Computed values

| compound | space group | system | method | remark | result |
|---|---|---|---|---|---|
| α-cristobalite SiO$_{2}$(101) surface with 4.9 single silanol groups per nm² | - | band of the C-C stretch of CH3 bonded to C (mixed with the symmetric N-C stretch of CH2 bonded to C and N; rock of CH3 bonded to C; the higher in wavenumber of 2 such; 5 modes per cell) at the reacting site after the step O-H* + Hf(NEt2)4 → O-Hf(NEt2)3* + HNEt2, computational cell 1.6 nm² in area | rev-vdW-DF2 | such values missed their lab check in r2SCAN+rVV10; the product may have lower forms | harmonic band position averaged over modes with intensities as weights 1014 cm-1 |
| bare molybdenum (110) substrate | - | band of the symmetric N-H stretch of NH2 bonded to two Mo (2 modes per cell) at the reacting site after the step N2H4 → NH2* + NH2* (N2H4 dissociates at its N-N bond), computational cell 1.1 nm² in area | GGA-PBEsol | such values missed their lab check in r2SCAN+rVV10; the product may have lower forms | harmonic band position averaged over modes with intensities as weights 3307 cm-1 |
| H:Si$_{0.5}$Ge$_{0.5}$(100)-2×1 with both atoms of every dimer singly H-terminated | - | band of the bend of GeH bonded to Ge and two Si (2 modes per cell) at the reacting site after the step Si-H* + Hf(NEtMe)4 → Si-Hf(NEtMe)3* + HNEtMe, computational cell 1.2 nm² in area | GGA-PBEsol | one random arrangement of the alloy; the product may have lower forms | harmonic band position averaged over modes with intensities as weights 538 cm-1 |
| Ru(0001) surface with a (2×2) overlayer of O in hcp hollows at 0.25 ML coverage | - | band of the rock of CH3 bonded to N (mixed with the antisymmetric N-C stretch of CH3 bonded to N; the 3rd highest in wavenumber of 3 such; 2 modes per cell) at the reacting site after the step SiMe3(NMe2) → SiMe3* + NMe2*, computational cell 1.0 nm² in area | GGA-PBEsol | such values missed their lab check in r2SCAN+rVV10; the product may have lower forms | harmonic band position averaged over modes with intensities as weights 1014 cm-1 |
| β-Si3N4(0001) with 6.0 NH2 and 6.0 NH per nm² | - | band of the skeletal bend at C bonded to three C and Ru (2 modes per cell) at the reacting site after the step Ru(dmbd)(CO)3 → Ru(dmbd)(CO)2* + CO (dmbd = 2,3-dimethylbutadiene), 1.5 nm² cell | rev-vdW-DF2 | such values missed their lab check in r2SCAN+rVV10; the product may have lower forms | harmonic band position averaged over modes with intensities as weights 427 cm-1 |
| clean Si(001)-2×1 | - | band of the Ge-H stretch of GeH bonded to three Si (one mode per cell) at the reacting site after the step SnH4(g) → SnH3* + H* (at neighbouring atoms of two dimers in one row (bare Ge and bare Ge)), 2.4 nm² cell | GGA-PBEsol | the product may have lower forms | harmonic vibrational frequency 1989 cm-1 |
| amorphous InGaZnO$_{4}$ slab bearing 6.9 OH per square nanometer of surface | - | gain peak (mostly the O-H stretch of hydrogen-bonded OH bonded to Ga) in the infrared difference spectrum (after less before, reacting groups only, field normal to the surface, 20 cm-1 line width) of the step O-SnMe3* + H2O → O-SnMe2(OH)* + CH4 (earlier: SnMe4 binds at O-H and loses Me as CH4), computational cell 1.2 nm² in area | r2SCAN+rVV10 | such values missed their lab check in r2SCAN+rVV10; one small patch, and a learned potential made the glass; the product may have lower forms | harmonic vibrational frequency 3495 cm-1 |
| alpha-quartz GeO2 | P3121 | Al on Ge's site next to P on Ge's site, charge 0, C1 symmetry, local vibrational mode: the 2nd highest of 12, mainly a stretch of O-P | PBEsol at r2SCAN's lattice | its lab check passed, but had no case like this | harmonic frequency 1035 cm-1 |
| 4H-carborundum | - | titanium-for-silicon substitution adjacent to a magnesium-for-silicon substitution, 4H polytype, charge -1, C1 symmetry, local vibrational mode: the 3rd highest of 4, mostly of atoms other than the defect's Mg, in a phonon gap | HSE06 at r2SCAN's lattice | its lab check passed, but had no case like this | harmonic frequency 675 cm-1 |
| bare aluminum (111) substrate | - | band of the skeletal bend at C bonded to three C and Ru (the lower in wavenumber of 2 such; 2 modes per cell) at the reacting site after the step Ru(dmbd)(CO)3 → Ru(dmbd)(CO)2* + CO* (dmbd = 2,3-dimethylbutadiene), computational cell 1.1 nm² in area | rev-vdW-DF2 | such values missed their lab check in r2SCAN+rVV10; the product may have lower forms | harmonic band position averaged over modes with intensities as weights 403 cm-1 |
| hydroxylated α-Al$_{2}$O$_{3}$(0001) (15.3 bridging OH/nm²) | - | band of the symmetric C-H stretch of CH3 bonded to C (2 modes per cell) at the reacting site after the step Ru(dmbd)(CO)3 → Ru(dmbd)(CO)2* + CO (dmbd = 2,3-dimethylbutadiene), computational cell 1.4 nm² in area | rev-vdW-DF2 | such values missed their lab check in r2SCAN+rVV10; the product may have lower forms | harmonic band position averaged over modes with intensities as weights 2934 cm-1 |